Calculated properties

At the OFR2 level, tetragonal CaNbO₃ (space group I4/mcm, No. 140) shows a formation energy per atom of -2.90 eV/atom. According to r²SCAN, Mg2CdZnO4 (space group P-4m2) (-1% uniaxial strain along [001]) has a mean strain normal to the load axis of 0.438 %.